First-principles data

When AlAg₃Te₃ in P2₁, monoclinic is calculated with r²SCAN+rVV10, the ΔHf is -0.20 eV/atom.
We ran DFT-r2SCAN on BeAs in I4̄m2, tetragonal and found that its ΔHf is 0.00 eV/atom.
When HfNb4O8 in Cmce is calculated with r²SCANh, the ΔHf is -2.85 eV/atom.
When Zn₂La₃N₃ in I4/mmm, tetragonal is calculated with DFT-r2SCAN, the ΔHf is -1.13 eV/atom.
We ran DFT-r2SCAN on CaSr₃B₈O₁₆ in P2, monoclinic and found that its ΔHf is -2.91 eV/atom.
When OsCoRe₃ in P2₁/m, monoclinic is calculated with r²SCANh, the ΔHf is 0.02 eV/atom.
We ran DFT-PBEsol on Al₂PtRh in Fm3̄m, cubic and found that its ΔHf is -0.99 eV/atom.
We ran DFT-r2SCAN on SnPbS₂ in R3̄m, rhombohedral and found that its ΔHf is -0.53 eV/atom.
We ran DFT-r2SCAN on Ga₄CaAs₄ in P3̄m1, trigonal and found that its ΔHf is -0.60 eV/atom.
When CrO2 in Cmcm is calculated with r²SCAN+U, the ΔHf is -1.96 eV/atom. In experiments on CrO2 (P42/mnm), the formation enthalpy is -582 kJ/mol, or -2.01 eV/atom (298 K).
We ran r²SCAN+D4 on GeS in Cmcm and found that its ΔHf is -0.27 eV/atom. When GeS (Pnma) is measured, the formation enthalpy is -69 kJ/mol (298 K).
When Ge2TeSe in R-3m is calculated with DFT-r2SCAN, the ΔHf is -0.06 eV/atom.
When WO₃ in I4₁md, tetragonal is calculated with r²SCAN+U, the ΔHf is -2.16 eV/atom. When WO3 (P21/c) is measured, the formation enthalpy is -201.45 kcal/mol (298 K, yellow form).
When PdBe₂O₃ in P4₂/mmc, tetragonal is calculated with DFT-r2SCAN, the ΔHf is -2.10 eV/atom.
When Ir₂Y₂O₇ in Fd3̄m, cubic is calculated with DFT-r2SCAN, the ΔHf is -2.30 eV/atom.
We ran DFT-HSE06 on Cu₂Ge₂Te₃ in R3̄m, rhombohedral and found that its ΔHf is -0.07 eV/atom.